Simulation summary

## Mo (110), bare, reaction Ru(EtCp)2 → C14H17Ru* + H* (by C-H scission; Ru(EtCp)2 = bis(ethylcyclopentadienyl)ruthenium) at a full inhibitor layer of acetic acid (bound by AcOH → C2H3O* + O* + ½ H2; 3.9 per nm²), 1.54 nm² cell
optB88-vdW//r2SCAN+rVV10 results
remark: not checked against measurements
energy of the transition state with respect to the separated reactants: 0.75 eV
activation barrier from the adsorbed state: 1.93 eV
transition-state energy difference between the inhibited and uninhibited surfaces (inhibited − uninhibited, each at its best site): 3.23 eV
final-state energy with products adsorbed, relative to reactants at infinite separation: -0.17 eV

## amorphous In-Ga-Zn oxide (In:Ga:Zn = 1:3:6), In atom (neighbours O at 2.17, 2.17, 2.19, 2.21, 2.21 and 2.24 Å; nearest metal Zn at 2.97 Å), defect-free, quenched sample 1
r2SCAN ΔSCF results
remark: not checked against measurements; a learned potential made the glass
In 3d XPS binding energy shift vs. the mean over In atoms in the defect-free film: -0.15 eV